{"compound": "Ti3Ga2N", "space_group": "P4_132", "method": "r2SCAN meta-GGA", "Vzz(Ti) [×10²¹ V/m²]": 6.30, "asymmetry parameter of the electric field gradient at Ti": 0.59, "Ti NQCC (absolute value) [MHz]": 37.6, "highest ν_NQR(Ti) [MHz]": 7.77, "Vzz(Ga) [×10²¹ V/m²]": -5.89, "asymmetry parameter of the electric field gradient at Ga": 0.00}
{"compound": "CsK2AgO", "space_group": "P4/mmm", "method": "r²SCAN + SOC", "valence-band spin splitting [meV]": 0.00, "coefficient α of the SOC-induced valence-band spin splitting [eV Å]": 0.00, "conduction band spin-splitting energy [meV]": 0.00, "spin-splitting coefficient αCB [eV Å]": 0.00}
{"compound": "UO2(H2AsO4)2·H2O", "space_group": "C2/c", "method": "r²SCAN+rVV10", "single-crystal elastic constant C44 [GPa]": 13.8, "single-crystal elastic constant C55 [GPa]": 35.9, "single-crystal elastic constant C66 [GPa]": 13.3, "single-crystal elastic constant C15 [GPa]": -9.3, "single-crystal elastic constant C25 [GPa]": 8.4, "single-crystal elastic constant C35 [GPa]": -12.3}
{"compound": "MgPdAgGa", "space_group": "F-43m", "method": "r2SCAN meta-GGA", "plasma energy ħω_p [eV]": 8.26, "rms electron group velocity at EF [×10⁵ m/s]": 12.0, "figure of merit ρ0λ [×10⁻¹⁶ Ω m²]": 8.68}
{"compound": "CsK3Br4", "space_group": "Cmmm", "method": "r²SCAN+rVV10 shifted to the HSE06 gap", "threshold energy for direct absorption of 1 per micrometer [eV]": 5.56, "calculated absorption onset energy minus bandgap [eV]": 0.04, "threshold energy for direct absorption of 10 per micrometer [eV]": 6.38, "direct contribution to the absorption coefficient at 589 nm [per μm]": 0.00, "ideal PCE at 0.5 μm absorber thickness (direct transitions only) [%]": 0.0}
{"compound": "Pd6GaAl2", "space_group": "P4_2/mnm", "method": "r2SCAN meta-GGA", "n(Pd 4d) per atom summed over filled states": 9.3, "DOS-weighted average of E − EF over occupied Pd 4d states [eV]": -3.31, "n(Ga 4s) per atom summed over filled states": 1.0, "DOS-weighted average of E − EF over occupied Ga 4s states [eV]": -7.80, "n(Ga 4p) per atom summed over filled states": 2.1, "DOS-weighted average of E − EF over occupied Ga 4p states [eV]": -4.77}
{"compound": "Sc2SbSe", "space_group": "P4/mmm", "method": "r2SCAN meta-GGA", "cell volume per atom [Å³/atom]": 23}
{"compound": "RbCdBr3", "space_group": "Pnma", "method": "r²SCAN+rVV10", "b-axis electron effective mass [m_e]": 0.30, "me*[001] [m_e]": 0.38, "conduction-band effective mass along a [m_e]": 0.41}
{"compound": "C22H16Ag4N14O12", "space_group": "P-1", "method": "r²SCAN+rVV10", "shortest N–H distance [Å]": 1.03, "shortest C–H distance [Å]": 1.08, "shortest C–O distance [Å]": 1.23, "shortest C–N distance [Å]": 1.34, "C–C nearest-neighbor distance [Å]": 1.38, "shortest Ag–N distance [Å]": 2.12}
{"compound": "La2MgRh4Sb3", "space_group": "P-4m2", "method": "r2SCAN meta-GGA", "reflectance at a wavelength of 450 nm [%]": 47, "reflectance at a wavelength of 550 nm [%]": 47, "reflectance at a wavelength of 633 nm [%]": 46, "reflectance at a wavelength of 650 nm [%]": 46}
{"compound": "Cr4RuIr", "space_group": "F-43m", "system": "Ru-99 Moessbauer spectrometry", "method": "r2SCAN meta-GGA", "Ru IS vs. Ru metal [mm/s]": -0.14, "ruthenium nuclear quadrupole coupling e²Qq [mm/s]": 0.00}
{"compound": "Sc6CuTe2", "space_group": "P-62m", "method": "r2SCAN meta-GGA", "DOS(EF) (with SOC) [per eV per atom]": 0.93}
{"compound": "Zr3RhPt2ZnIn2", "space_group": "Amm2", "method": "r2SCAN meta-GGA", "CIE L*": 78, "color coordinate a*": -1, "b* (CIELAB color)": 0.00, "C*": 1}
{"compound": "LiHf2Al9", "space_group": "P4/mmm", "method": "r2SCAN meta-GGA", "Hf 5d projected DOS at the Fermi level (states/eV per Hf atom)": 0.73, "Al 3p projected DOS at the Fermi level (states/eV per Al atom)": 0.23}
{"compound": "CsMn2SnBr8", "space_group": "P-3", "method": "r²SCAN+U+rVV10", "electron DOS effective mass [m_e]": 0.23, "300 K effective density of conduction-band states NC [per cm³]": 2.8e+18, "gap to the next-higher conduction band in the same spin channel [eV]": 3.42, "energy of the opposite-spin conduction band minimum above the CBM [eV]": 2.92, "effective mass of holes [m_e]": 6.3, "hole DOS mass mdh [m_e]": 8.3}
{"compound": "Ca2CuZn6", "space_group": "P-3m1", "method": "r2SCAN meta-GGA", "mean atoms-in-molecules (AIM) basin volume for Ca [Å3]": 13.9, "mean atoms-in-molecules (AIM) basin volume for Cu [Å3]": 19.3, "mean atoms-in-molecules (AIM) basin volume for Zn [Å3]": 18.9}
{"compound": "Co2PdPt2", "space_group": "C2/m", "method": "r2SCAN meta-GGA", "d ln μ/d ln V of the magnetic moment μ": 0.13, "modulus of hydrostatic compression [GPa]": 207}
{"compound": "Pt8GeSi2", "space_group": "C2/m", "method": "r2SCAN meta-GGA", "modulus of rigidity [GPa]": 55.6, "elastic modulus [GPa]": 153, "ν": 0.38, "density ρ [g/cc]": 15.7, "modulus of hydrostatic compression [GPa]": 208, "universal anisotropy index A^U": 2.2}
{"compound": "Bi2CdRhO6", "space_group": "R3", "method": "r2SCAN meta-GGA", "local magnetic moment on Rh [Bohr magnetons]": 0.36}
{"compound": "NaC3H2O3N3·H2O", "space_group": "P-1", "method": "r²SCAN+rVV10", "hole DOS mass mdh [m_e]": 18, "effective density of states in the valence band at 300 K [per cm³]": 1.9e+21, "energy separation between the two highest valence bands [eV]": 0.01}
{"compound": "MgCdSe2", "space_group": "I-42d", "method": "HSE06 hybrid DFT", "calculated E_gap [eV]": 2.6}
{"compound": "LaMgAgAu", "space_group": "F-43m", "system": "Au-197 Moessbauer spectrometry", "method": "r2SCAN meta-GGA", "quadrupole splitting (QS) at the Au site [mm/s]": 0.00}
{"compound": "Fr2CuMnCl6", "space_group": "I4/mmm", "method": "r²SCAN + SOC", "orbital contribution to the Cu magnetic moment with spins oriented along the c axis [Bohr magnetons]": 0.066, "m_orb(Cu) for M ∥ [110] [Bohr magnetons]": 0.022}
{"compound": "Nb2WMo6", "space_group": "C2/m", "method": "r2SCAN meta-GGA", "D(EF) [per eV per atom]": 0.48}